DFT results

According to DFT-r2SCAN, SrPt2Sn2 (C2/m) has a strontium 4d density of states at the Fermi energy per eV per strontium atom of 0.25, a platinum 5d density of states at the Fermi energy per eV per platinum atom of 0.21, a tin 5s density of states at the Fermi energy per eV per tin atom of 0.059 and a tin 5p density of states at the Fermi energy per eV per tin atom of 0.32.
At the DFT-r2SCAN level, Sc2MgFeC (P4/mmm) shows a product of resistivity and electron mean free path along the least favourable axis of 37.6 ×10⁻¹⁶ Ω m².
According to r²SCAN + SOC, Lu2Mn2O7 (Fd-3m) has an orbital moment per Mn atom (M ∥ a) of -0.017 Bohr magnetons.
At the DFT-r2SCAN level, CsSnF5 (P4/mmm) shows an ab-plane effective electron mass of 0.85 m0 and an electron effective mass along c of 0.58 m0.